Compound & Symmetry & System & Method & Remark & Result \\
\hline
antipolar orthorhombic (Pbca) Hf0.5Zr0.5O2 with Ga on 6.25% of the cation sites, Sc on 6.25% of the cation sites and compensating vacancies on 3.12% of the O sites & - & stress-free, one quasi-random Hf14Zr14Ga2Sc2O62 cell & HSE06 on r2SCAN+rVV10 geometries & not checked against measurements & calculated VBM–CBM gap (counting any defect levels) 5.21 eV \\
hexagonal niobium disilicide (NbSi$_2$) & P6$_2$22 & Si interstitial (Si$_{i}$) & PBEsol + transition-state theory with r2SCAN vibrations & the same calculation in r2SCAN missed its lab check on diffusion in compounds & log10 of the basal-plane defect diffusion coefficient in cm²/s at 300 °C -5.9 \\
amorphous HfO$_2$ surface bearing 6.7 OH groups per nm² & - & isopropanol adsorbed, A = 1.19 nm², P = 10 Pa & transition-state theory on optB88-vdW//r2SCAN+rVV10 & not checked against measurements; one patch of a glass that a learned potential made & log10 θ$_{eq}$ of the intact molecule at 250 °C, neglecting reactions -1.8 \\
F⁻ + Cd channel in DEA to gaseous CdF & - & - & PBE0-D3(BJ)//ωB97X-D3(BJ) & not checked against measurements & minimum energy thermochemically required for the reaction at 0 K -0.71 eV \\